| Compound | Space group | Functional | Remark | Result |
|---|---|---|---|---|
| BiGaSeO6 | P312 | GGA-PBEsol | - | elastic modulus C13 94.34 GPa; elastic modulus C33 197.8 GPa; elastic modulus C44 74.16 GPa; Poisson's ratio ν_H in the Hill approximation 0.305; polycrystalline longitudinal elastic wave velocity v_l 5.897 km/s; shear sound speed (polycrystalline) 3.121 km/s |
| TiPd3Zn2 | P4/mmm | GGA-PBEsol | - | elastic modulus C13 152.3 GPa; elastic modulus C33 209.9 GPa; elastic modulus C44 93.23 GPa; maximum site-projected spin moment 0.231 μ_B; Drude ħω_p (rms average over x, y and z) 4.993 eV; basal-plane Drude plasma energy ħω_p 4.729 eV |
| CsScTe2 | P6_3/mmc | DFT-LDA | - | elastic modulus C13 24.18 GPa; elastic modulus C33 71.75 GPa; elastic modulus C44 24.65 GPa; Poisson's ratio ν_H in the Hill approximation 0.262; polycrystalline longitudinal elastic wave velocity v_l 3.395 km/s; shear sound speed (polycrystalline) 1.928 km/s |
| V2PdC | R3m | GGA-PBEsol | - | elastic modulus C13 151.4 GPa; elastic modulus C33 403.6 GPa; elastic modulus C44 77.02 GPa; Poisson's ratio ν_H in the Hill approximation 0.314; polycrystalline longitudinal elastic wave velocity v_l 6.715 km/s; shear sound speed (polycrystalline) 3.499 km/s |
| Al2GeS | I-42d | SG4 | - | elastic modulus C13 52.68 GPa; elastic modulus C33 101.1 GPa; elastic modulus C44 41.29 GPa; Poisson's ratio ν_H in the Hill approximation 0.300; polycrystalline longitudinal elastic wave velocity v_l 5.998 km/s; shear sound speed (polycrystalline) 3.208 km/s |
| Li3LuBr6 | R3 | GGA-PBEsol | - | elastic modulus C13 15.88 GPa; elastic modulus C33 45.28 GPa; elastic modulus C44 11.82 GPa; Poisson's ratio ν_H in the Hill approximation 0.286; polycrystalline longitudinal elastic wave velocity v_l 2.991 km/s; shear sound speed (polycrystalline) 1.637 km/s |
| Sn2TiS3Se3 | P3m1 | r2SCAN+rVV10 | - | elastic modulus C13 11.37 GPa; elastic modulus C33 31.08 GPa; elastic modulus C44 8.89 GPa; Poisson's ratio ν_H in the Hill approximation 0.243 |
| AgCu2VSe4 | P-42m | HISS+SOC | - | elastic modulus C13 12.61 GPa; elastic modulus C33 49.67 GPa; elastic modulus C44 9.95 GPa; Poisson's ratio ν_H in the Hill approximation 0.271; polycrystalline longitudinal elastic wave velocity v_l 3.071 km/s; shear sound speed (polycrystalline) 1.721 km/s |
| LuTiN2 | R-3m | GGA-PBEsol | - | elastic modulus C13 131.3 GPa; elastic modulus C33 467.7 GPa; elastic modulus C44 191.4 GPa; Drude ħω_p (rms average over x, y and z) 5.568 eV; basal-plane Drude plasma energy ħω_p 5.416 eV; ω_p ∥ c 5.862 eV |
| MnNi2Al3 | P4/mmm | GGA-PBEsol | - | elastic modulus C13 142.4 GPa; elastic modulus C33 182.5 GPa; elastic modulus C44 133.7 GPa; maximum site-projected spin moment 2.093 μ_B; Poisson's ratio ν_H in the Hill approximation 0.287; polycrystalline longitudinal elastic wave velocity v_l 6.792 km/s |
| Y2SiSe | P4/mmm | GGA-PBEsol | - | elastic modulus C13 20.42 GPa; elastic modulus C33 204.3 GPa; elastic modulus C44 34.54 GPa; Poisson's ratio ν_H in the Hill approximation 0.255; polycrystalline longitudinal elastic wave velocity v_l 5.291 km/s; shear sound speed (polycrystalline) 3.035 km/s |
| ScZr3 | P-6m2 | GGA-PBEsol | - | elastic modulus C13 57.33 GPa; elastic modulus C33 155.6 GPa; elastic modulus C44 34.23 GPa; Drude ħω_p (rms average over x, y and z) 3.063 eV; basal-plane Drude plasma energy ħω_p 3.330 eV; ω_p ∥ c 2.441 eV |
| Co4Al3Si | P4/mmm | r²SCAN | - | elastic modulus C13 145.7 GPa; elastic modulus C33 297.3 GPa; elastic modulus C44 153.3 GPa; maximum site-projected spin moment 0.725 μ_B; Poisson's ratio ν_H in the Hill approximation 0.249; polycrystalline longitudinal elastic wave velocity v_l 7.489 km/s |
| MgZrRuAg | P4mm | GGA-PBEsol | - | elastic modulus C13 85.73 GPa; elastic modulus C33 112.1 GPa; elastic modulus C44 50.58 GPa; Drude ħω_p (rms average over x, y and z) 4.238 eV; basal-plane Drude plasma energy ħω_p 3.864 eV; ω_p ∥ c 4.901 eV |
| ZrLiSi | P-6m2 | HISS | - | elastic modulus C13 71.29 GPa; elastic modulus C33 194.5 GPa; elastic modulus C44 100.0 GPa; Poisson's ratio ν_H in the Hill approximation 0.187; polycrystalline longitudinal elastic wave velocity v_l 7.184 km/s; shear sound speed (polycrystalline) 4.457 km/s |
| RuNi5Sn2 | I4/mmm | GGA-PBEsol | - | elastic modulus C13 156.8 GPa; elastic modulus C33 253.5 GPa; elastic modulus C44 102.4 GPa; maximum site-projected spin moment 0.366 μ_B; Poisson's ratio ν_H in the Hill approximation 0.326; polycrystalline longitudinal elastic wave velocity v_l 5.426 km/s |
| Ca4P2HI | R-3m | GGA-PBEsol | - | elastic modulus C13 24.05 GPa; elastic modulus C33 30.64 GPa; elastic modulus C44 25.64 GPa; Poisson's ratio ν_H in the Hill approximation 0.250; polycrystalline longitudinal elastic wave velocity v_l 4.490 km/s; shear sound speed (polycrystalline) 2.591 km/s |
| Ga6Se5S | P3m1 | rVV10 | - | elastic modulus C13 13.45 GPa; elastic modulus C33 38.11 GPa; elastic modulus C44 9.49 GPa; Poisson's ratio ν_H in the Hill approximation 0.262 |
| RhPdZnAl | P4mm | GGA-PBEsol | - | elastic modulus C13 160.0 GPa; elastic modulus C33 234.7 GPa; elastic modulus C44 101.6 GPa; Drude ħω_p (rms average over x, y and z) 5.340 eV; basal-plane Drude plasma energy ħω_p 5.703 eV; ⟨ρλ⟩ (orientational average) 13.80 10⁻¹⁶ Ω m² |
| Cd4MgS5 | I-4m2 | GGA-PBEsol | - | elastic modulus C13 53.89 GPa; elastic modulus C33 71.75 GPa; elastic modulus C44 26.35 GPa; Poisson's ratio ν_H in the Hill approximation 0.367; polycrystalline longitudinal elastic wave velocity v_l 4.399 km/s; shear sound speed (polycrystalline) 2.017 km/s |
| NbRuAl | P-6m2 | GGA-PBEsol | - | elastic modulus C13 119.1 GPa; elastic modulus C33 322.8 GPa; elastic modulus C44 6.41 GPa; Poisson's ratio ν_H in the Hill approximation 0.428 |
| W3S5Se | P3m1 | rVV10 | - | elastic modulus C13 15.92 GPa; elastic modulus C33 52.89 GPa; elastic modulus C44 14.59 GPa; Poisson's ratio ν_H in the Hill approximation 0.235 |
| Ba2V2Se2OF2 | I4/mmm | GGA-PBEsol | not the ground state; doubtful: it relaxed to a cell whose proportions differ from the given one's by over 8% | elastic modulus C13 52.50 GPa; elastic modulus C33 98.27 GPa; elastic modulus C44 49.81 GPa; maximum site-projected spin moment 0.904 μ_B; Poisson's ratio ν_H in the Hill approximation 0.255; polycrystalline longitudinal elastic wave velocity v_l 4.838 km/s |
| SrMg2Y | P4/mmm | vdW-DF3-opt2 | - | elastic modulus C13 23.89 GPa; elastic modulus C33 40.78 GPa; elastic modulus C44 25.00 GPa; Poisson's ratio ν_H in the Hill approximation 0.272 |